Computed values

Q: What does r²SCAN give for NbVCP (No. 187)?
A: The per-atom electron population of the occupied Nb(4d) states is 4.2, the per-atom electron population of the occupied V(3d) states is 3.9, the barycentre of the filled part of the V 3d band referenced to the Fermi energy is -3.08 eV, the per-atom electron population of the occupied C(2p) states is 3.3, the barycentre of the filled part of the C 2p band referenced to the Fermi energy is -4.66 eV and the per-atom electron population of the occupied P(3p) states is 3.6.